Calculated properties

K2AlInO4 (space group P2/m) by PBEsol -> electron band mass 0.33 m_e